Simulation summary

Compound; Space group; Case; Functional; Remark; γ_surf [J/m^2]
beta-antimony tetroxide (001); C2/c; 9.1 Å thin film; PBE+D3(BJ); doubtful: it includes the strain energy of another functional's geometry; 1.4
fcc ruthenium (001); -; 15.1 Å thin film; EAM (force field); -; 2.9
TaGeSi (0001); P3₂12; 6.6 Å thin film; DFT (PBEsol); -; 2.3
GdKO₂ (112̄0); R3̄m; 7.0 Å thin film; PET-OMat-S (machine-learned potential); -; 0.9